Calculated properties

AlGe2Sc2 (space group C2/m, monoclinic); r2SCAN; average interband ε₂ between 800 and 2500 nm 34
Sc5Ti (space group Cmmm, orthorhombic); r2SCAN; average interband ε₂ between 800 and 2500 nm 32
CuHf3Ni2Zn3 (space group P-62m, hexagonal); r2SCAN; average interband ε₂ between 800 and 2500 nm 29
BiCa5Pt2 (space group I4/mcm, tetragonal); r2SCAN; average interband ε₂ between 800 and 2500 nm 22
LaRhZn2 (space group Cmcm, orthorhombic); r2SCAN; average interband ε₂ between 800 and 2500 nm 30
B3CY2 (space group Pmm2, orthorhombic); r2SCAN; average interband ε₂ between 800 and 2500 nm 12
Ti6MnFe5 (space group Cmmm); r2SCAN; average interband ε₂ between 800 and 2500 nm 13
Al2Co2FeIr2Ti (space group P-4m2, tetragonal); r2SCAN; average interband ε₂ between 800 and 2500 nm 14